Relaxed structures from a DFT study of the aqueous equilibrium [Cr(C6H4O2)(H2O)4]⁺ + C6H4O2²⁻ ⇌ [Cr(C6H4O2)2(H2O)2]⁻ + 2 H2O; ligand, in any protonation state: catecholate

They can include metastable forms and fragments. Learned potentials proposed many of the starting structures.

A dissolved species (12 C, 1 Cr, 12 H and 6 O atoms, charge -1, quartet), relaxed in B3LYP-D4 in a continuum of water:
31
pbc="F F F"
Cr -0.547 0.577 0.731
O -1.792 1.068 -0.703
C -2.163 -0.012 -1.413
C -3.026 0.03 -2.514
C -3.36 -1.153 -3.196
C -2.832 -2.378 -2.778
C -1.963 -2.434 -1.674
C -1.626 -1.263 -0.987
O -0.807 -1.23 0.082
H -3.434 0.994 -2.832
H -4.035 -1.109 -4.055
H -3.091 -3.298 -3.308
H -1.544 -3.387 -1.338
O 1.044 0.922 -0.324
C 2.171 0.646 0.359
C 3.458 0.774 -0.174
C 4.581 0.466 0.615
C 4.416 0.03 1.932
C 3.127 -0.103 2.478
C 2.002 0.201 1.703
O 0.734 0.106 2.141
H 3.574 1.116 -1.207
H 5.583 0.569 0.191
H 5.289 -0.21 2.545
H 2.986 -0.444 3.508
O -0.59 2.564 1.445
O -2.148 0.254 2.084
H 0.236 2.852 1.868
H -0.78 3.229 0.762
H -2.781 -0.418 1.779
H -2.68 1.043 2.279

A dissolved species (12 C, 1 Cr, 14 H and 7 O atoms, charge -1, quartet), relaxed in B3LYP-D4 in a continuum of water:
34
pbc="F F F"
Cr -0.068 0.125 -1.552
O 1.662 1.009 -1.575
C 2.556 0.396 -0.781
C 3.858 0.867 -0.572
C 4.736 0.166 0.272
C 4.317 -1.006 0.909
C 3.012 -1.488 0.706
C 2.132 -0.8 -0.133
O 0.864 -1.197 -0.378
H 4.177 1.785 -1.074
H 5.751 0.543 0.427
H 5 -1.551 1.566
H 2.67 -2.404 1.197
O -0.61 1.166 -0.009
C -1.692 0.952 0.75
C -2.799 1.819 0.703
C -3.908 1.637 1.536
C -3.933 0.566 2.435
C -2.851 -0.32 2.487
C -1.74 -0.145 1.655
O -0.708 -1.032 1.748
H -2.76 2.656 0
H -4.75 2.333 1.481
H -4.792 0.413 3.093
H -2.855 -1.168 3.177
O 0.541 -1.049 -3.219
O -0.947 1.262 -2.838
O -1.787 -1.105 -1.488
H -0.106 -1.007 0.949
H -0.147 -1.179 -3.893
H 0.835 -1.941 -2.97
H -1.249 2.091 -2.44
H -1.783 -1.77 -0.779
H -2.625 -0.624 -1.388

A dissolved species (12 C, 1 Cr, 14 H and 7 O atoms, charge -1, quartet), relaxed in B3LYP-D4 in a continuum of water:
34
pbc="F F F"
Cr -0.151 -0.549 -0.322
O 2.023 -0.638 2.062
C 1.2 -0.092 2.981
C 1.646 0.127 4.296
C 0.822 0.688 5.28
C -0.489 1.046 4.953
C -0.957 0.838 3.65
C -0.147 0.276 2.644
O -0.665 0.105 1.421
H 2.675 -0.159 4.534
H 1.207 0.842 6.291
H -1.15 1.486 5.704
H -1.981 1.113 3.38
O 0.28 -1.217 -2.103
C -0.127 -0.369 -3.066
C 0.073 -0.577 -4.434
C -0.391 0.37 -5.364
C -1.051 1.521 -4.926
C -1.257 1.741 -3.552
C -0.801 0.804 -2.619
O -0.956 0.928 -1.288
H 0.592 -1.481 -4.765
H -0.231 0.201 -6.432
H -1.411 2.258 -5.65
H -1.772 2.639 -3.198
O 0.711 -2.201 0.589
O -1.964 -1.581 -0.395
O 1.626 0.424 -0.15
H 1.329 -1.73 1.272
H 1.276 -2.729 0.004
H -2.15 -2.123 0.391
H -2.039 -2.182 -1.155
H 1.95 0.063 0.783
H 2.279 0.158 -0.816

A dissolved species (12 C, 1 Cr, 12 H and 6 O atoms, charge -1, quartet), relaxed in B3LYP-D4 in a continuum of water:
31
pbc="F F F"
Cr 0.379 0.152 0.969
O 0.785 0.933 -0.757
C 0.053 2.039 -0.99
C 0.124 2.785 -2.171
C -0.672 3.934 -2.327
C -1.539 4.332 -1.306
C -1.622 3.587 -0.117
C -0.834 2.443 0.052
O -0.847 1.672 1.154
H 0.807 2.464 -2.962
H -0.609 4.513 -3.253
H -2.159 5.225 -1.428
H -2.297 3.89 0.689
O -0.973 -1.066 0.293
C -0.46 -2.275 -0.004
C -1.205 -3.329 -0.541
C -0.585 -4.562 -0.815
C 0.776 -4.737 -0.554
C 1.536 -3.683 -0.016
C 0.93 -2.453 0.262
O 1.575 -1.392 0.778
H -2.271 -3.181 -0.74
H -1.176 -5.382 -1.233
H 1.258 -5.695 -0.769
H 2.602 -3.809 0.192
O 1.975 1.278 1.793
O -0.063 -0.439 2.951
H 2.21 2.054 1.256
H -0.004 0.254 3.63
H 1.818 1.621 2.688
H 0.486 -1.172 3.273

A dissolved species (12 C, 1 Cr, 12 H and 6 O atoms, charge -1, quartet), relaxed in B3LYP-D4 in a continuum of water:
31
pbc="F F F"
Cr 0.91 -0.53 0.164
O -0.484 -0.813 -1.152
C -1.435 -1.653 -0.698
C -2.571 -2.011 -1.431
C -3.512 -2.9 -0.882
C -3.318 -3.426 0.398
C -2.18 -3.072 1.144
C -1.236 -2.188 0.609
O -0.121 -1.796 1.249
H -2.711 -1.593 -2.432
H -4.397 -3.176 -1.462
H -4.05 -4.117 0.825
H -2.019 -3.478 2.147
O 1.928 0.777 -0.889
C 1.574 2.037 -0.582
C 2.121 3.177 -1.181
C 1.688 4.457 -0.79
C 0.708 4.597 0.197
C 0.149 3.459 0.805
C 0.575 2.182 0.426
O 0.099 1.042 0.96
H 2.887 3.056 -1.952
H 2.123 5.342 -1.263
H 0.372 5.592 0.5
H -0.618 3.556 1.579
O 2.455 -0.547 1.602
O 2 -2.107 -0.744
H 2.921 0.301 1.696
H 2.169 -0.789 2.499
H 2.537 -2.636 -0.131
H 1.435 -2.745 -1.212

A dissolved species (12 C, 1 Cr, 14 H and 7 O atoms, charge -1, quartet), relaxed in B3LYP-D4 in a continuum of water:
34
pbc="F F F"
Cr 1.966 0.832 0.566
O 0.706 0.287 1.946
C -0.38 -0.441 1.662
C -1.639 0.149 1.452
C -2.764 -0.621 1.139
C -2.651 -2.009 1.028
C -1.41 -2.623 1.243
C -0.292 -1.851 1.559
O 0.946 -2.416 1.779
H -1.71 1.237 1.527
H -3.727 -0.131 0.974
H -3.521 -2.621 0.778
H -1.3 -3.708 1.165
O 0.811 2.233 -0.155
C -0.074 1.739 -1.039
C -1.145 2.47 -1.563
C -2.039 1.865 -2.465
C -1.859 0.532 -2.844
C -0.782 -0.211 -2.328
C 0.113 0.38 -1.43
O 1.151 -0.258 -0.871
H -1.282 3.51 -1.252
H -2.876 2.443 -2.865
H -2.556 0.06 -3.542
H -0.636 -1.258 -2.611
O 2.925 1.982 1.802
O 3.105 -0.874 1.119
O 3.508 1.325 -0.814
H 3.575 0.708 -1.561
H 3.626 -1.256 0.395
H 2.469 2.073 2.65
H 0.912 -3.376 1.637
H 2.428 -1.554 1.356
H 4.401 1.383 -0.436

A dissolved species (12 C, 1 Cr, 14 H and 7 O atoms, charge -1, quartet), relaxed in B3LYP-D4 in a continuum of water:
34
pbc="F F F"
Cr -0.281 0.615 -0.029
O 2.668 0.286 1.244
C 3.192 -0.306 0.151
C 4.535 -0.722 0.142
C 5.118 -1.338 -0.972
C 4.348 -1.551 -2.118
C 3.008 -1.147 -2.135
C 2.399 -0.525 -1.027
O 1.114 -0.16 -1.119
H 5.123 -0.546 1.048
H 6.167 -1.646 -0.939
H 4.781 -2.03 -3.001
H 2.393 -1.307 -3.025
O -1.624 -0.689 -0.534
C -2.807 -0.453 0.064
C -3.94 -1.258 -0.094
C -5.132 -0.93 0.575
C -5.191 0.197 1.399
C -4.058 1.013 1.564
C -2.867 0.697 0.903
O -1.732 1.415 0.999
H -3.882 -2.139 -0.74
H -6.014 -1.564 0.448
H -6.118 0.45 1.92
H -4.091 1.898 2.207
O -0.815 1.798 -1.664
O 1.057 2.09 0.552
O 0.332 -0.514 1.546
H 1.354 -0.275 1.571
H -1.495 2.459 -1.452
H 1.838 1.5 0.889
H -0.08 2.293 -2.063
H -0.059 -0.243 2.393
H 0.758 2.631 1.3

A dissolved species (12 C, 1 Cr, 12 H and 6 O atoms, charge -1, quartet), relaxed in B3LYP-D4 in a continuum of water:
31
pbc="F F F"
Cr 0.844 -0.568 0.176
O -0.589 -0.793 -1.114
C -1.543 -1.629 -0.665
C -2.703 -1.946 -1.38
C -3.646 -2.835 -0.834
C -3.429 -3.404 0.423
C -2.267 -3.092 1.151
C -1.321 -2.209 0.618
O -0.183 -1.856 1.24
H -2.862 -1.493 -2.363
H -4.55 -3.077 -1.4
H -4.163 -4.095 0.848
H -2.087 -3.532 2.137
O 1.854 0.707 -0.921
C 1.544 1.975 -0.597
C 2.104 3.102 -1.211
C 1.718 4.392 -0.805
C 0.774 4.557 0.212
C 0.204 3.433 0.836
C 0.583 2.145 0.443
O 0.092 1.018 0.995
H 2.842 2.961 -2.006
H 2.161 5.265 -1.291
H 0.474 5.56 0.527
H -0.534 3.549 1.635
O 2.351 -0.554 1.669
O 1.912 -2.168 -0.701
H 3.25 -0.735 1.346
H 2.41 0.299 2.132
H 2.841 -1.99 -0.924
H 1.917 -2.985 -0.175

A dissolved species with 12 outer waters (12 C, 1 Cr, 36 H and 18 O atoms, charge -1, quartet), relaxed in B3LYP-D4 in a continuum of water:
67
pbc="F F F"
Cr -0.087 -0.156 0.368
O -1.401 0.095 -1.097
C -1.791 -1.095 -1.62
C -2.618 -1.213 -2.739
C -2.977 -2.487 -3.209
C -2.512 -3.634 -2.56
C -1.684 -3.522 -1.431
C -1.323 -2.257 -0.958
O -0.546 -2.061 0.131
H -2.978 -0.309 -3.236
H -3.623 -2.575 -4.086
H -2.792 -4.625 -2.927
H -1.317 -4.41 -0.911
O 1.441 -0.306 -0.85
C 2.596 -0.511 -0.186
C 3.843 -0.623 -0.809
C 4.999 -0.819 -0.035
C 4.911 -0.903 1.357
C 3.662 -0.798 1.991
C 2.508 -0.608 1.228
O 1.268 -0.503 1.759
H 3.903 -0.554 -1.898
H 5.97 -0.903 -0.53
H 5.812 -1.053 1.957
H 3.576 -0.864 3.079
O 0.23 1.839 0.594
O -1.576 -0.024 1.783
H 1.106 2.14 0.95
H -0.1 2.549 -0.014
H -1.704 -0.867 2.283
H -1.549 0.736 2.421
O 1.422 -3.822 0.719
H 0.711 -3.183 0.451
H 2.248 -3.367 0.496
O 1.663 1.132 -3.09
H 1.842 0.516 -3.816
H 1.597 0.56 -2.274
O 1.13 1.321 3.769
H 0.239 1.71 3.652
H 1.154 0.585 3.107
O -1.696 -2.633 2.55
H -0.851 -2.745 3.042
H -1.377 -2.622 1.617
O -0.924 1.995 -2.913
H 0.015 1.758 -3.118
H -1.177 1.291 -2.255
O -2.601 3.545 1.134
H -3.044 2.793 0.669
H -1.92 3.822 0.488
O -1.518 2.237 3.253
H -1.89 2.793 2.513
H -2.148 2.316 3.985
O 2.51 2.653 1.798
H 2.132 2.27 2.629
H 3.215 2.034 1.549
O 0.991 -2.728 3.338
H 1.207 -3.322 2.588
H 1.066 -1.844 2.904
O -3.633 1.455 -0.338
H -2.814 0.96 -0.595
H -4.14 0.828 0.199
O -2.55 1.814 -5.118
H -1.956 1.894 -4.331
H -2.615 2.714 -5.469
O -0.707 3.831 -0.971
H -0.803 3.268 -1.787
H -0.027 4.491 -1.177

A dissolved species with 12 outer waters (12 C, 1 Cr, 36 H and 18 O atoms, charge -1, quartet), relaxed in B3LYP-D4 in a continuum of water:
67
pbc="F F F"
Cr -0.031 0.413 0.349
O -1.144 0.725 -1.255
C -1.468 -0.439 -1.86
C -2.34 -0.531 -2.948
C -2.602 -1.782 -3.529
C -1.998 -2.936 -3.022
C -1.123 -2.852 -1.926
C -0.856 -1.609 -1.345
O -0.015 -1.443 -0.297
H -2.805 0.379 -3.336
H -3.284 -1.848 -4.381
H -2.204 -3.909 -3.475
H -0.641 -3.744 -1.52
O 1.681 0.829 -0.512
C 2.733 0.492 0.257
C 4.064 0.524 -0.176
C 5.094 0.138 0.699
C 4.799 -0.28 1.998
C 3.465 -0.32 2.441
C 2.438 0.058 1.576
O 1.127 0.041 1.91
H 4.287 0.852 -1.194
H 6.131 0.166 0.353
H 5.602 -0.581 2.676
H 3.217 -0.648 3.454
O -0.244 2.392 0.919
O -1.691 0.001 1.475
H -0.239 2.471 1.908
H -1.088 2.772 0.577
H -2.213 -0.822 1.283
H -2.342 0.73 1.649
O 0.231 2.061 3.554
H 0.702 1.316 3.113
H -0.49 1.599 4.039
O -2.99 -2.337 1.096
H -3.098 -2.465 0.14
H -2.161 -2.833 1.316
O 0.143 -1.593 3.758
H 0.836 -1.87 4.375
H 0.592 -0.991 3.098
O -1.605 0.307 4.789
H -1.034 -0.432 4.466
H -2.393 0.267 4.227
O -1.303 4.716 -2.21
H -1.845 5.131 -2.897
H -0.846 3.96 -2.661
O -2.549 2.932 -0.498
H -2.229 3.652 -1.092
H -2.218 2.096 -0.908
O -0.3 2.412 -3.23
H -0.652 1.837 -2.508
H 0.615 2.063 -3.344
O 2.117 1.075 -3.162
H 1.997 1 -2.179
H 1.93 0.163 -3.48
O -0.484 -3.31 1.624
H -0.267 -2.832 2.455
H -0.209 -2.674 0.917
O 2.368 -2.387 -1.188
H 3.057 -1.769 -0.894
H 1.536 -2.04 -0.774
O -3.466 1.992 1.907
H -3.255 2.504 1.094
H -3.174 2.554 2.641
O 1.595 -1.634 -3.75
H 1.91 -1.946 -2.867
H 0.634 -1.763 -3.713
